Calculated properties

Within r²SCAN, rhombohedral Ta2Cr3Mn (space group R-3m) is found to have a d ln μ/d ln V of the magnetic moment μ of 3.16 and a B of 224 GPa.